Computed values

At the HSE03 level, the (11-20) surface of CaZnO2 in R-3m (8.0 Å film) shows a calculated minimum direct band gap of 2.547 eV.

According to r²SCAN, a (11-20)-oriented surface of Ti4C3N in R-3m (slab thickness = 7.6 Å) has a N(E) within ~0.2 eV of E_F of 0.298 states/eV per atom.

At the optB88-vdW level, a W(Ti) center in ordered Zr0.5Ti0.5Si2 in F222 (dopant: W, 25%) shows a N(E) within ~0.4 eV of E_F of 0.305 states/eV per atom.

At the rVV10 level, SnGeBi4Te8 in C2/m shows a ΔE_f of -0.2 eV/atom.

At the GGA-PBE level, a (010)-oriented surface of PtCuSn2 in Pnnm (slab thickness = 10.7 Å) shows a N(E) within ~0.2 eV of E_F of 0.606 states/eV per atom.

At the GGA-PBE level, a (010)-oriented surface of PtNiGeSi in P2_1/m (slab thickness = 7.2 Å) shows a work function φ of 4.7 eV.

According to SevenNet-0 (machine-learned potential), CdAg5In2 in I4/mmm has a ΔE_f of 0.0 eV/atom.

According to GGA-PBE, a (110)-oriented film of InBi (indium bismuthide) (thickness of about 10 Å, with substitution of the outermost Bi by N) has a work function φ of 3.9 eV.